Simulation summary

Formula; Space group; Method; Result
Hf2GaSb3; P-4m2; DFT (r2SCAN); "mean surface energy of the equilibrium shape 1.02 J/m²; share of the equilibrium shape on its main form of face 22 %; flatness of the equilibrium shape 1.2; elongation of the equilibrium shape 1; sphericity of the equilibrium shape 0.94; formation energy of a 5 nm particle -0.333 eV per atom"
Ru3 Ta2; #139; DFT (r2SCAN); bulk modulus 253 GPa